Calculated properties

Task: estimate the r2SCAN meta-GGA result for Sc5AsTe5 in C2/m.
Answer: closest atom–atom distance 2.697 angstrom

Q: What does r2SCAN meta-GGA give for monoclinic Sc3TeSe in P21/m, #11?
A: The closest atom–atom distance is 2.697 angstrom.